compound	space group	system	theory	remark	N(E) within ~0.2 eV of E$_F$ [states/eV per atom]
Zn8Si	I4/mmm	on the lattice of Cu8Si	GGA-PBEsol	doubtful: the k-mesh, or the interpolation on it, may be too coarse	0.236